WMoSe3Te (C2/m), sheet, 1 layer by SevenNet-l3i5+D3(BJ) (machine-learned potential) -> cleaving energy 0.57 J/m2
ordered Mo0.25W0.75S2 (R3m), freestanding sheet, 1-layer by r²SCAN+D3(BJ) -> cleaving energy 0.45 J/m2
STeW (R3m), freestanding sheet, thickness of 4 layers by PBE+D3(BJ) -> cleaving energy 0.87 J/m2
2H β-GaSe, freestanding sheet, thickness of 2 layers by PET-OMAD-S+D3(BJ) (machine-learned potential) -> cleaving energy 0.49 J/m2
Bi2STe2 (R3m), freestanding sheet, thickness of 3 layers by MACE-MPA-0+D3(BJ) (machine-learned potential) -> cleaving energy 0.42 J/m2
TaS2 (R-3m), sheet, 3 layers by PBE+D3(BJ) -> cleaving energy 0.56 J/m2
alpha-GeSe (Pnma), freestanding sheet, thickness of 4 layers by rev-vdW-DF2 -> cleaving energy 0.49 J/m2
Janus SSeSn, freestanding sheet, 1-layer by PBE+D3(BJ) -> cleaving energy 0.34 J/m2
NbW2S6 (Cm), sheet, 2 layers by rVV10 -> cleaving energy 0.51 J/m2
MoSe4Ta (Cm), freestanding sheet, 1-layer by LDA -> cleaving energy 0.42 J/m2
Se2SnZn (R3m), freestanding sheet, thickness of 2 layers by LDA -> cleaving energy 0.28 J/m2
FeS (P4/nmm), freestanding sheet, thickness of 5 layers by r²SCAN+rVV10 (remark: doubtful) -> cleaving energy 0.45 J/m2
AsScSe2Te (R3m), freestanding sheet, thickness of 2 layers by PBE+D3(BJ) -> cleaving energy 0.84 J/m2
OPb (P4/nmm), freestanding sheet, 1-layer by rVV10 -> cleaving energy 0.44 J/m2
tungstenite (S2W) (P63/mmc), freestanding sheet, thickness of 4 layers by rev-vdW-DF2 -> cleaving energy 0.39 J/m2
C (Fmmm), freestanding sheet, thickness of 5 layers by r²SCAN+rVV10 (remark: doubtful) -> cleaving energy 0.45 J/m2